Simulation summary

Compound	Space group	Case	Theory	Remark	Result
AuInP2	P-4m2, no. 115	-	GGA-PBE	-	DOS near EF (about ±0.2 eV) 0.230 states/eV per atom; average vF 6.100 10⁵ m/s; isotropic shear modulus μ (Hill approximation) 22.79 GPa; Hill Young's modulus EH 60.97 GPa; C11 159.8 GPa; C12 47.24 GPa
HfN3TiZr	P3m1, no. 156	biaxially strained by +0.75% in the (0001) plane	AM05	-	DOS near EF (about ±0.2 eV) 0.339 states/eV per atom
SnGe6Pb	P3m1	-	LDA	-	DOS near EF (about ±0.2 eV) 0.127 states/eV per atom
β-tin-type indium monoantimonide	I-4m2, no. 119	biaxially strained by +0.8% in the (001) plane	GGA-PBE	-	DOS near EF (about ±0.2 eV) 0.413 states/eV per atom; average vF 11.94 10⁵ m/s
Ni5PdSn2	Pmm2, no. 25	-	GGA-PBEsol	-	DOS near EF (about ±0.2 eV) 0.661 states/eV per atom
BIn4Sb5	R3m, no. 160	-	GGA-PBE	-	DOS near EF (about ±0.2 eV) 0.104 states/eV per atom
CFeP	R-3m, no. 166	-	rev-vdW-DF2	-	DOS near EF (about ±0.2 eV) 0.488 states/eV per atom; electron spin polarization in an energy window around EF 28.53 %; maximum atom-resolved spin moment 1.093 Bohr magnetons
AuLi3	Fm-3m, no. 225	-	GGA-PBE	-	DOS near EF (about ±0.2 eV) 0.335 states/eV per atom; average vF 7.168 10⁵ m/s
HfAg5	F-43m	at 10 GPa	PW91	-	DOS near EF (about ±0.2 eV) 0.596 states/eV per atom
Au3Pd3Sn2	Pmm2, no. 25	at a pressure of 4 GPa	GGA-PBE	-	DOS near EF (about ±0.2 eV) 0.377 states/eV per atom
Au2Ba	P6/mmm, no. 191	-	GGA-PBE	doubtful	DOS near EF (about ±0.2 eV) 0.305 states/eV per atom
TlAuP2	R3m	-	BLYP	-	DOS near EF (about ±0.2 eV) 0.614 states/eV per atom; average vF 5.795 10⁵ m/s
Mn2FeCo	Pmm2	-	GGA-PBE	doubtful	DOS near EF (about ±0.2 eV) 1.176 states/eV per atom; average vF 2.697 10⁵ m/s; orientationally averaged unscreened plasma frequency 5.345 eV; direction-averaged resistivity scaling figure of merit (ρ0λ) 5.791 10⁻¹⁶ Ω m²
S4SnTi	Cmmm, no. 65	-	r²SCAN	-	DOS near EF (about ±0.2 eV) 0.079 states/eV per atom
Ni2AsSb	P-6m2	at 2 GPa	PBE+D2	-	DOS near EF (about ±0.2 eV) 0.500 states/eV per atom; average vF 5.994 10⁵ m/s
Ag2HgSn	F-43m, no. 216	-	revTPSS	-	DOS near EF (about ±0.2 eV) 0.408 states/eV per atom; average vF 9.745 10⁵ m/s